Calculated properties

Sc6Pd5Cu (space group Immm) / r2SCAN / mean Bader basin volume (Sc): 11.0 Å³ / mean Bader basin volume (Pd): 25.1 Å³ / mean Bader basin volume (Cu): 21.1 Å³
cyclopentadienylcesium (space group Pnma, orthorhombic) / r2SCAN+rVV10 / nearest neighbours (C–H): 1.08 Å / nearest neighbours (Cs–C): 3.29 Å
manganese niobium vanadium oxide (Mn2NbV3O12) (space group C2/m, monoclinic) / r2SCAN+U / magnetisation: 0.55 T
barium yttrium tin oxide (Ba2YSnO6) (space group Fm-3m, cubic) / r2SCAN / reflectance (450 nm): 9 % / reflectance (550 nm): 7 % / reflectance (633 nm): 5 % / reflectance (650 nm): 4 %
intermetallic TiNb2Au (space group P4/mmm, tetragonal) / r2SCAN / width of hyperbolic range: 0.00 eV / mean interband ε2 from 800 to 2500 nm: 55
rubidium potassium beryllium phosphide (Rb2K2BeP2) (space group R-3m, rhombohedral) / r2SCAN+rVV10 / calculated least direct gap: 1.42 eV
SrMnSi2O6 (space group C2/c, monoclinic) / r2SCAN+U / shear modulus: 60.1 GPa / Young's modulus: 154 GPa / Poisson ratio: 0.28 / density: 4.04 g/cm³ / hydrostatic bulk modulus: 114 GPa / universal anisotropy index: 0.36
lanthanum gold silicide (LaAu4Si2) (space group Cmmm, orthorhombic) / r2SCAN / states at the Fermi level: 0.31 per eV per atom